TeSe (P4/mmm) / r2SCAN+D3(BJ) (remark: doubtful: it includes the strain energy of another functional's geometry) / ΔE_mix vs. Cmmm Te and Cmmm Se: -14.00 meV/atom